formula, symmetry, system, theory, remark, result
H2MoO3Cl2, Pmn21, "W substituting for Mo, 1 in 4", rev-vdW-DF2, -, substitutional energy -0.4 eV
MgTaRh₂, "P4/mmm, no. 123", -, PBEsol+SOC, -, θ_D from the mean sound velocity 300.2 K
InGa6As7, Cm, "Bi substituting for As (site 5 of 7), 1 in 21", r²SCAN, -, length of lattice vector a 7.054 angstrom; length of lattice vector b 4.072 angstrom; c-axis length 23.44 angstrom; average distance from the dopant site to its 4 nearest neighbors 2.661 angstrom; ΔV_atom/V_atom 1.696 %
Ba₂ZnO₃, "C2/c, no. 15", "B on the Zn site, 1 in 4", r2SCANh, "doubtful: a hybrid seldom loses a moment, so this one has probably kept a false state from its start", calculated widest gap in the density of states around E_F 3.488 eV; calculated highest occupied to lowest unoccupied eigenvalue gap 0.000 eV; cell spin magnetic moment 0.000 μB; largest local spin magnetic moment μ_spin 0.000 μB
LaAuAs, -, "(11-20)-cut slab, about 9 Å thick (on the ordered crystal's own axes)", r²SCAN, -, work function 4.3 eV
ferroelectric LiNbO₃, "R3c, no. 161", "Ta on the Li site, 1 in 14", r²SCAN, -, cell spin magnetic moment 4 μB; largest local spin magnetic moment μ_spin 0.264 μB
ordered Mg₀.₅Cd₀.₅S(100) slab, "P-4m2, no. 115", 6.1 Å film, HISS, -, conduction band minimum below the vacuum level 3.2 eV
Ba₂Ag₄Bi₃Sb, "C222, no. 21", "Ge on the Bi site (5-fold site), 1 in 9", r²SCAN, -, substitutional energy 0.4 eV
Au₅In₃, "Cmcm, no. 63", "neutral H interstitial, 32-atom cell", vdW-DF-cx, -, DOS within ~0.4 eV of E_F 0.318 states/eV per atom
Pb₇S₂Se₃Te₂, "P-1, no. 2", "I on the Se site (site 1 of 2), 1 in 6", r²SCAN, -, calculated widest gap in the density of states around E_F 0.821 eV; calculated highest occupied to lowest unoccupied eigenvalue gap 0.000 eV
LuVO₄, "Cmcm, no. 63", "Ti on the vanadium site, 1 in 6", HSE06, -, cell spin magnetic moment 1 μB
Zr₅Pb₃, "P6₃/mcm, no. 193", "Ti on the Zr site (8-fold site), 1 in 20", PBEsol, -, DOS within ~0.4 eV of E_F 0.729 states/eV per atom
VMo₂NbSe₈, "P-6m2, no. 187", "neutral Mo vacancy defect, 36-atom cell, from the pure elements", HSE06, doubtful: it includes the strain energy of another functional's geometry, formation enthalpy 5.4 eV
Ni₃AgIn₂, "P-6m2, no. 187", -, BEEF-vdW, -, DOS within ~0.4 eV of E_F 0.722 states/eV per atom
Mg₂LaCd₃, "Amm2, no. 38", -, TM, -, cell volume per atom 24 A^3/atom
LaZnHfAs₃, "P2₁/m, no. 11", "neutral La vacancy defect, 24-atom cell, from the pure elements", MACE-MPA-0 (machine-learned potential), -, formation enthalpy 4.7 eV
Sc₄Rh₂NiGa(10-10) slab, "R-3m, no. 166", 6.5 Å film, optB88-vdW, -, work function 3.0 eV
Sn₂PtSe₆, "R-3, no. 148", "two-dimensional structure, 1 layer", rev-vdW-DF2, doubtful: two programs disagree under rev-vdW-DF2, m_e* 0.66 m0
MgZr5Zn4, P4/mmm, "(101) surface, 6.5 Å film", HSE06, -, calculated band gap 0.0 eV
Pb3SeTe2, C2/c, "(010) surface, 13.4 Å film", HSE06, -, calculated minimum vertical band gap 1.452 eV
Co₂ZnAl₃(101) slab, "P4/mmm, no. 123", 10.9 Å film, r²SCAN, -, DOS within ~0.2 eV of E_F 0.321 states/eV per atom; spin polarization near the Fermi level 25.79 %; largest local spin magnetic moment μ_spin 1.351 μB
RbRuCl₆, "R-3m, no. 166", "F on the Cl site, 1 in 24", r²SCAN, -, substitutional energy -1.6 eV
Y2NO, R-3m, -, SevenNet-0 (machine-learned potential), -, shear modulus (VRH average) 77.27 GPa; Hill-averaged Young's modulus 199.5 GPa; elastic modulus C11 263.1 GPa; elastic modulus C12 108.3 GPa; elastic modulus C13 112.6 GPa; elastic modulus C33 238.4 GPa
HfZr₅P₆, "C2/m, no. 12", "W on the Zr site (site 3 of 3), 1 in 15", HISS, -, DOS within ~0.4 eV of E_F 0.392 states/eV per atom
CaPd₂Au₄, "I4/mmm, no. 139", -, r²SCAN, -, bulk modulus K 124 GPa
Ca₅LaN₄(010) slab, "C2/m, no. 12", 7.2 Å film, HSE06, -, DOS within ~0.2 eV of E_F 0.235 states/eV per atom
Sr₂ZnPAs, "P2₁/m, no. 11", -, r2SCAN+rVV10, -, m_e* 0.55 m0
V₃Cr, "P4/mmm, no. 123", "Fe on the Cr site, 1 in 8", LDA, -, DOS within ~0.4 eV of E_F 1.310 states/eV per atom
Mg₃Pd₂AuGa₃, "P-62m, no. 189", -, PBEsol, doubtful, DOS within ~0.4 eV of E_F 0.309 states/eV per atom
PtPd₅Cu₆(010) slab, "Cmmm, no. 65", 12.6 Å film, r²SCAN, -, ⟨d_NN⟩ 2.567 angstrom; film thickness t from the outermost nuclear positions 10.52 angstrom; minimum atomic pair distance r_min 2.559 angstrom
Ru₂PtGa₃, "P4/mmm, no. 123", "Mn on the Ru site, 1 in 8", BEEF-vdW, doubtful: it includes the strain energy of another functional's geometry, substitutional energy 0.4 eV
LaScO₂, "C2/m, no. 12", -, r²SCAN, -, D_calc 4.588 g/cm³; ⟨d_NN⟩ 2.116 angstrom; average distance from Sc to its 2 nearest neighbors 2.002 angstrom